DFT results

The 6 Ga atoms in In-Ga-Zn oxide (amorphous, 5:1:6 metal atomic ratio) (defect-free, melt-quenched sample 3) was studied in r²SCAN (remark: not checked against measurements; a learned potential made the glass), where its mean initial-state Ga 1s BE shift of the 5 atoms with 4 O nearest neighbors (vs. the overall Ga mean) equals -0.01 eV.
Within r²SCAN, the 18 Ga atoms in In-Ga-Zn oxide (amorphous, 2:1:1 metal atomic ratio) (defect-free, melt-quenched sample 2) (remark: not checked against measurements; a learned potential made the glass) is found to have a mean initial-state Ga 1s BE shift of the 12 atoms with 4 O nearest neighbors (vs. the overall Ga mean) of -0.02 eV and a mean initial-state Ga 1s BE shift of the 6 atoms with 5 O nearest neighbors (vs. the overall Ga mean) of 0.03 eV.